{"formula": "reactant complex of the gas-phase protolysis Al(CH3CH(CH3)O)(CH3)2 + CH3CH2OH → Al(CH3CH(CH3)O)(CH3CH2O)(CH3) + CH4", "case": "in the singlet electronic state", "xc": "ωB97X-D3(BJ)", "Al–C distance (bond broken in the reaction) [Å]": 1.97, "Mayer bond order of the Al–C bond broken in the reaction": 1.06, "H–O distance (bond broken in the reaction) [Å]": 0.97, "Mayer bond order of the H–O bond broken in the reaction": 0.90, "Al-O bond distance (bond that forms during the reaction) [Å]": 1.98, "Mayer bond order of the Al–O bond formed in the reaction": 0.47}
{"formula": "intermediate of the gas-phase ligand exchange Ni(CH2CHCH2)Cp + Al(N(CH3)2)3 → Ni(N(CH3)2)Cp + Al(CH2CHCH2)(N(CH3)2)2", "case": "singlet state, after bond formation but before bond cleavage", "xc": "ωB97X-D3(BJ)", "Al-C bond distance (bond that forms during the reaction) [Å]": 2.03, "Mayer bond order of the Al–C bond formed in the reaction": 0.99}
{"formula": "gas-phase protolysis Al(CH3CH(CH3)O)(CH3)2 + HBr → Al(CH3CH(CH3)O)(CH3)Br + CH4", "xc": "ωB97X-D3(BJ)", "R_Al–C (reacting bond in reactant 1) [Å]": 1.95, "Al-C Mayer BO (reacting bond, reactant 1)": 1.08, "atomic charge of Al in the first reactant from Hirshfeld population analysis [e]": 0.61, "length of the hydrogen–bromine bond that reacts in the second reactant [Å]": 1.42, "MBO of the reacting H–Br bond in reactant 2": 0.99}
{"formula": "gas-phase reaction Al(CH3)3 + HBr → Al(CH3)2Br + CH4", "xc": "ωB97X-D3(BJ)", "R_Al–C (reacting bond in reactant 1) [Å]": 1.96, "Al-C Mayer BO (reacting bond, reactant 1)": 1.05, "atomic charge of Al in the first reactant from Hirshfeld population analysis [e]": 0.59, "length of the hydrogen–bromine bond that reacts in the second reactant [Å]": 1.42, "MBO of the reacting H–Br bond in reactant 2": 0.99}
{"formula": "the gas-phase ligand exchange NiCp(NO) + AlCl3 → NiCl(NO) + AlCpCl2", "xc": "ωB97X-D3(BJ)", "r_Al–C (new bond in product 2) [Å]": 2.19, "BO_Mayer(Al–C) of the new bond in product 2": 2.18, "Hirshfeld charge on Al in the second product [e]": 0.46}
{"formula": "transition state of the gas-phase ligand exchange CoCp2 + Al(CH3)3 → Co(CH3)Cp + Al(CH3)2Cp", "case": "doublet PES, step 2 of 2", "xc": "ωB97X-V", "remark": "spin-contaminated", "Al-C bond distance (bond that forms during the reaction) [Å]": 2.08, "Mayer bond order of the Al–C bond formed in the reaction": 0.86}
{"formula": "transition state of the gas-phase protolysis Al(CH3CH(CH3)O)(CH3)F + HF → Al(CH3CH(CH3)O)F2 + CH4", "case": "singlet pathway", "xc": "ωB97X-D3(BJ)", "Al-C distance (breaking bond) [Å]": 2.03, "Al-C Mayer bond order (breaking bond)": 0.85, "H-F distance (breaking bond) [Å]": 1.07, "H-F Mayer bond order (breaking bond)": 0.58, "distance between the Al and F atoms of the bond being made [Å]": 1.91, "Mayer bond order of the forming Al-F bond": 0.50}
{"formula": "metathesis reaction RuCl4 + Al(C2H5)3 → Ru(C2H5)Cl3 + Al(C2H5)2Cl in the gas phase", "xc": "ωB97X-D3(BJ)", "length of the aluminum–carbon bond that reacts in the second reactant [Å]": 1.96, "MBO of the reacting Al–C bond in reactant 2": 1.03, "Hirshfeld atomic charge q(Al) in the second reactant [e]": 0.57}